Simulation summary

Formula & Case & Theory & Remark & Energy relative to the same capacitor with a film that started polar [meV per formula unit] \\
\hline
O-terminated RuO2(100) / ZrO2 (001) (monoclinic, space group P21/c) / O-terminated RuO2(100) capacitor with shorted electrodes & 8 cation planes thick, clamped to the polar phase's lattice, twofold axis a along the polar phase's long axis, rutile RuO2 strained to fit the film, abrupt single-domain model & PBEsol with a finer k-mesh on r²SCAN+rVV10 geometries & not checked against measurements; an electrode reconstructed; an energy is sensitive to spin; an electrode reconstructed in the reference capacitor; the film didn't stay polar in the reference capacitor & 13 \\